Crystal & Symmetry & System & Method & Remark & Result \\
\hline
Ta$_{5}$Nb$_{4}$ & I4/mmm, tetragonal & uniaxially strained by +1.5% along [001] & r2SCAN meta-GGA & - & N(E) within ~0.2 eV of E$_{F}$ 1.344 states/eV per atom; strain energy 2.037 meV per atom; σ (uniaxial, tension positive) 2.466 GPa \\
SiSb$_{4}$Te$_{7}$ & P-3m1, trigonal & - & r2SCAN+rVV10 & - & Voigt–Reuss–Hill shear modulus 22.23 GPa; Young's modulus (Voigt–Reuss–Hill average) 54.17 GPa; c$_{11}$ 81.68 GPa; c$_{12}$ 18.49 GPa; c$_{13}$ 18.46 GPa \\
Nb3WCo2Si4 & C2 & - & DFT (PBEsol) & - & average volume per atom 14 Å³/atom \\
CaPtO$_{3}$ & P6$_{3}$22, hexagonal & - & DFT (PBEsol) & doubtful & conduction-band effective mass 1.77 m_e \\
Pd2NiGe4 & R-3m & - & SevenNet-l3i5 (machine-learned potential) & - & enthalpy of formation -0.3 eV per atom \\
TaMn$_{4}$Mo$_{5}$ & P4/mmm, tetragonal & - & r2SCAN meta-GGA & doubtful & c$_{13}$ 115.1 GPa; c$_{33}$ 209.4 GPa; c$_{44}$ 49.89 GPa; highest spin magnetic moment among all atomic sites 2.831 μB; ν$_{H}$ 0.357; polycrystalline longitudinal elastic wave velocity v$_{l}$ 4.724 km/s \\
In$_{2}$PbZnCl$_{6}$ & R-3, rhombohedral & - & r2SCAN meta-GGA & - & mass per unit volume 4.202 g/cm³; avg. NN distance r$_{NN}$ 2.644 Å; cell parameter a 7.585 Å; lattice constant c 17.01 Å; mean distance between the zinc site and the 6 closest atoms 2.463 Å \\
BaZnO$_{2}$ (barium zincate) & P3$_{1}$21, trigonal & uniaxially strained by +2% along [0001] & HSE06 hybrid DFT & - & computed band-gap energy 3.9 eV \\
Mo$_{3}$Ru$_{3}$AgAl & Pmm2, orthorhombic & sheared by +3% between the [010] and [001] axes & r2SCAN meta-GGA & - & N(E) within ~0.2 eV of E$_{F}$ 0.900 states/eV per atom; strain energy 2.002 meV per atom; τ$_{shear}$ 1.427 GPa \\
InGaPAs & Cm, monoclinic & uniaxially strained by +3% along [001] & r2SCAN meta-GGA & - & cell parameter a 13.52 Å; unit cell dimension b 4.054 Å; lattice constant c 7.292 Å; mass per unit volume 4.899 g/cm³; avg. NN distance r$_{NN}$ 2.453 Å; distance from indium to the closest atom in its first coordination shell 2.529 Å \\
In4BiS3 & I4/mmm & - & r2SCAN meta-GGA & - & computed band-gap energy 0.0 eV \\
C13H17F2N5O2Pt & P-1 & - & r2SCAN+D3(BJ) & doubtful & conduction-band effective mass 2.90 m_e \\